Simulation summary

Formula & Symmetry & Case & Method & Work function φ [eV] \\
\hline
hexagonal V$_{4}$N$_{5}$ & P6$_{3}$/mmc, hexagonal & (0001) face & PBEsol & 6.60 \\
FeB-type MnB & - & (210) face & r2SCAN & 4.89 \\
hexagonal DyCuSi & P6$_{3}$/mmc, hexagonal & (10$\bar{1}$2) face & r2SCAN & 3.23 \\
Pt4HgZn3 & P4/mmm & (103) surface & r2SCAN & 4.85 \\
orthorhombic HoScPd & Pnma, orthorhombic & (010) face & r2SCAN & 3.39 \\
rhombohedral Li$_{2}$In$_{3}$Sn$_{3}$ & R$\bar{3}$m, rhombohedral & (01$\bar{1}$5) face & r2SCAN & 3.79 \\
rhombohedral K$_{2}$HfReO$_{6}$ & R$\bar{3}$m, rhombohedral & (01$\bar{1}$2) face & r²SCAN+rVV10 & 2.95 \\
tetragonal Sr$_{3}$BiF$_{4}$ & P4/mmm, tetragonal & (201) face & r2SCAN & 2.46 \\
cubic PdSbAs & P2$_{1}$3, cubic & (110) face & r2SCAN & 4.56 \\
orthorhombic DyAlB$_{4}$ & Pbam, orthorhombic & (211) face & r2SCAN & 4.01 \\
Ta3C2 & P-3m1 & (0001) surface & r2SCAN & 4.91 \\
ZrNb8 & R-3 & (01-12) surface & r2SCAN & 3.97 \\
WRuP & Pnma & (210) surface & r2SCAN & 4.60 \\
rhombohedral Rh$_{2}$H$_{3}$ & R$\bar{3}$c, rhombohedral & (01$\bar{1}$2) face & r2SCAN & 5.49 \\
orthorhombic perovskite SrRhO$_{3}$ & - & (100) face & r2SCAN & 5.17 \\
Ca2Pd3Zn & R-3m & (02-21) surface & r2SCAN & 3.35 \\
monoclinic NaCaIn$_{4}$N$_{4}$ & P2/m, monoclinic & (10$\bar{2}$) face & r²SCAN+rVV10 & 3.45 \\
hexagonal TiWC$_{2}$ & P6$_{3}$/mmc, hexagonal & (10$\bar{1}$3) face & r2SCAN & 3.89 \\
cubic CsK$_{2}$P & Fm$\bar{3}$m, cubic & (100) face & r²SCAN+rVV10 & 1.88 \\
orthorhombic K$_{3}$Cu$_{5}$Se$_{5}$ & C222$_{1}$, orthorhombic & (101) face & r²SCAN+rVV10 & 4.14 \\
trigonal BiIr2Te3 & P-3m1 & (0001) facet & r²SCAN+rVV10 & 4.66 \\
Pd2AgZn & P4/mmm & (102) surface & r2SCAN & 4.62 \\
Ho2Al & Pnma & (102) surface & r2SCAN & 2.90 \\
rhombohedral BiScGaO$_{4}$ & R$\bar{3}$m, rhombohedral & (01$\bar{1}$2) face & r2SCAN & 3.50 \\
orthorhombic Ti$_{3}$InO & Cmcm, orthorhombic & (130) face & r2SCAN & 3.85 \\
PrBr2 & I4/mmm & (001) surface & r²SCAN+rVV10 & 3.98 \\
tetragonal Ca$_{6}$AgIn$_{2}$ & P4$_{2}$/mnm, tetragonal & (100) face & r2SCAN & 2.50 \\
orthorhombic Cs$_{3}$Au$_{7}$ & Cmmm, orthorhombic & (201) face & r²SCAN+rVV10 & 2.74 \\
monoclinic ZrTi$_{5}$N$_{6}$ & C2/m, monoclinic & (10$\bar{1}$) face & r2SCAN & 2.60 \\
Fe2MnGa & Fm-3m & (331) surface & r2SCAN & 4.33 \\
orthorhombic Ti$_{2}$Fe$_{7}$Al$_{2}$Si & Immm, orthorhombic & (010) face & r2SCAN & 4.47 \\
cubic Laves phase YCo2 & Fd-3m & (331) surface & r2SCAN & 3.17 \\